Simulation summary

When an O atom (bonded to 3 In at 2.04 to 2.59 Å) in amorphous phase of InGaZnO<sub>4</sub> (3 K/ps quench) (defect-free quenched configuration #1) is calculated with r²SCAN (remark: such values missed their lab check; a learned potential made the glass), the oxygen-17 quadrupolar coupling C_Q is 5.17 MHz and the electric-field-gradient (EFG) asymmetry η is 0.16.